DFT results

formula, symmetry, case, functional, result
K₃TaSeTe₃, #160, +0.8% uniaxial strain parallel to [11̄00], HSE06, calculated bandgap energy 2.04 eV
NaLa2AgTe4, P2/m, -, B3LYP, calculated bandgap energy 2.45 eV
Nb₅Cr, #65, "(010) biaxial strain, ε = -1.2%", HSE06, average volume per atom 16.7 Å³/atom
MgCd₅Se₆, #21, -, r²SCAN, calculated bandgap energy 1.38 eV